Calculated properties

Within r2SCAN with a full core hole, an O atom (neighbours Ga at 1.88 Å (which has 4 O), Ga at 2.03 Å (5 O), In at 2.12 Å (5 O); 2.09 Å from the defect) at an O vacancy (charge +2; the missing O was bonded to 1 In, 1 Ga and 2 Zn; nearest metals Ga at 1.9 Å, In at 2.1 Å, Zn at 2.5 Å, Zn at 2.5 Å and In at 3.7 Å) in melt-quenched amorphous InGaZnO4 (quench rate 3 K/ps) (1 eV broadening, energies calibrated against the measured ZnO peak) (remark: such values missed their lab check; a learned potential made the glass) is found to have an onset energy of the oxygen K-edge NEXAFS spectrum at the 0.25 Mb level of 531.72 eV, a centre of gravity of the oxygen K-edge X-ray absorption spectrum over 528–548 eV of 538.76 eV, a 1st peak energy in O K-XANES (of 2 peaks) of 533.7 eV and an energy of the 2nd of 2 peaks in the O K-edge XANES of 543.0 eV.